First-principles data

PET-OMat-S+D3(BJ) (machine-learned potential) predicts that rutile titanium dioxide (P42/mnm) has an E − E(P42/nmc) of -91.38 meV/atom.